Computed values

| crystal | symmetry | method | remark | ΔH_mix relative to TiSi3O8 (Immm) and Hf3TiO8 (Immm) [meV atom⁻¹] |
|---|---|---|---|---|
| Hf2TiSiO8 | Imm2 | SevenNet-l3i5 (machine-learned potential) | doubtful: the cell and its end members may not have kept one structure | 48.25 |